formula	space group	functional	result
PbGeBr2Cl2	P1, triclinic	r2SCAN+rVV10	lowest optical vibration 45 cm⁻¹; highest vibration at Γ, with the longitudinal shift 277 cm⁻¹; total width of the hyperbolic ranges 173 cm⁻¹; lowest polar vibration 45 cm⁻¹
thorium oxycarbonate (ThO(CO3))	Amm2, orthorhombic	HSE06	energy of formation -2.70 eV/atom